Calculated properties

thermal ALD of NbSi2 on Si-terminated NbSi2(10-12) from NbCp(CO)4, then SiHCl3, then H2, doses: 10 Pa for 2 s then 100 Pa for 10 s then 100 Pa for 10 s, with 5 s purges by a mean-field microkinetic model on rev-vdW-DF2 (worse than guessing on published processes) (remark: this model missed its lab check; the model has no sink for the precursor's carbon, so any that stays limits growth; saturation is unsure, as dense layers rebuild the surface; etching, with solid NbC favoured; that may be false, as this functional puts deposition too far uphill) -> net Nb growth per cycle (400 °C) -0.94 atoms/nm², net Si growth per cycle (400 °C) -1.9 atoms/nm²